Computed values

r2SCAN+rVV10 predicts that HfSnPtSe<sub>6</sub> in R3 ((0001) in-plane biaxial strain of -1.2%) has a volume per atom of 24.6 Å3/atom.
r2SCAN gives AgGeSiAs2P in P1 a volume per atom of 22.0 Å3/atom.